Calculated properties

compound	symmetry	system	functional	result
PdTeSe	P3m1	-	rev-vdW-DF2	electronic DOS in a window of about ±0.2 eV centered on the Fermi energy 0.458 states/eV per atom; mean Fermi speed 5.796 10⁵ m/s
trigonal SnZnAg₂O₄	P3̄m1, trigonal	-	PBEsol	electronic DOS in a window of about ±0.2 eV centered on the Fermi energy 0.539 states/eV per atom
orthorhombic MoReTaP₃	Amm2, orthorhombic	-	PBEsol	electronic DOS in a window of about ±0.2 eV centered on the Fermi energy 0.418 states/eV per atom
hexagonal NbB₂	-	-	WC	electronic DOS in a window of about ±0.2 eV centered on the Fermi energy 0.343 states/eV per atom; mean Fermi speed 8.178 10⁵ m/s
Hf2AlC MAX phase	P63/mmc	-	rev-vdW-DF2	electronic DOS in a window of about ±0.2 eV centered on the Fermi energy 0.286 states/eV per atom
monoclinic PdTi₃Si₄	Pm, monoclinic	(001) in-plane biaxial strain of +1%	LAK	electronic DOS in a window of about ±0.2 eV centered on the Fermi energy 0.578 states/eV per atom
PdNi3	P4/mmm	-3.6% uniaxial strain along [110]	AM05	electronic DOS in a window of about ±0.2 eV centered on the Fermi energy 1.814 states/eV per atom; DOS spin polarization near EF -78.34 %; maximum spin magnetic moment on a single atom 0.702 μ_B
trigonal Ga₂Ag₂Se₃Te	P3m1, trigonal	-	PBE+D3(BJ)	electronic DOS in a window of about ±0.2 eV centered on the Fermi energy 0.749 states/eV per atom